First-principles data

At the r2SCAN+D3(BJ)-ATM level, In2GaP2As (C2) (remark: doubtful: it includes the strain energy of another functional's geometry) shows a ΔEf of -0.4 eV atom⁻¹.